crystal	symmetry	case	method	cell volume per atom [Å³/atom]
HgZn7Te8	Pm	-	RPBE	32.5
SnSSe	P63mc, #186	(0001) plane strained biaxially by -1.5%	PBE+D3	24.8